{"formula": "wurtzite GaN", "sg": "P63mc", "case": "interstitial Ni, charge +1, spin 1/2, about Cs symmetry, nucleus: Ga with 4 N at 1.90 to 2.10 Å and 1 Ni at 2.31 Å, 2.31 Å from the atom with the most spin, mean of 2 alike", "xc": "DD-PBE0 on HSE06 geometries", "remark": "the isotropic part lacks core polarization", "isotropic ⁶⁹Ga hyperfine coupling a [MHz]": -33.8, "axial ⁶⁹Ga hyperfine coupling b (A∥ = a + 2b) [MHz]": 2.98}
{"formula": "InGaZnO4", "sg": "P2/m", "case": "Co on Ga's site, Ga and Zn ordered in rows, charge +1, spin 3/2, about Cs symmetry, nucleus: Ga with 5 O at 1.86 to 2.14 Å, 3.32 Å from the atom with the most spin, mean of 2 alike", "xc": "HSE06 hybrid DFT", "remark": "the ground state is unsure; the isotropic part lacks core polarization", "isotropic ⁶⁹Ga hyperfine coupling a [MHz]": 5.44, "axial ⁶⁹Ga hyperfine coupling b (A∥ = a + 2b) [MHz]": 1.22}
{"formula": "zinc-blende GaP", "sg": "F-43m", "case": "vacancy of Ga next to a vacancy of P, charge +1, spin 1/2, about Cs symmetry, nucleus: Ga with 4 P at 2.34 to 2.38 Å, 2.35 Å from the atom with the most spin, mean of 2 alike", "xc": "r2SCAN on HSE06 geometries", "remark": "the isotropic part lacks core polarization; in a test radical the isotropic part was over 25% off the all-electron value", "isotropic ⁶⁹Ga hyperfine coupling a [MHz]": -39.1, "axial ⁶⁹Ga hyperfine coupling b (A∥ = a + 2b) [MHz]": 3.93}
{"formula": "beta-Ga2O3", "sg": "C2/m", "case": "interstitial O next to interstitial O, charge -1, spin 1/2, about Ci symmetry, nucleus: Ga with 6 O at 1.94 to 2.11 Å, 4.26 Å from the atom with the most spin, mean of 2 alike", "xc": "r2SCAN on HSE06 geometries", "remark": "this charge is never the stable one; the isotropic part lacks core polarization; in a test radical the isotropic part was over 25% off the all-electron value", "isotropic ⁶⁹Ga hyperfine coupling a [MHz]": 6.53, "axial ⁶⁹Ga hyperfine coupling b (A∥ = a + 2b) [MHz]": 1.68}
{"formula": "cubic gallium arsenide", "case": "As-on-Ga antisite defect, charge +1, spin 1/2, about Td symmetry, nucleus: Ga with 4 As at 2.45 to 2.46 Å, 6.18 Å from the atom with the most spin, mean of 12 alike", "xc": "r2SCAN on HSE06 geometries", "remark": "the isotropic part lacks core polarization; in a test radical the isotropic part was over 25% off the all-electron value", "isotropic ⁶⁹Ga hyperfine coupling a [MHz]": -1.30, "axial ⁶⁹Ga hyperfine coupling b (A∥ = a + 2b) [MHz]": -0.09}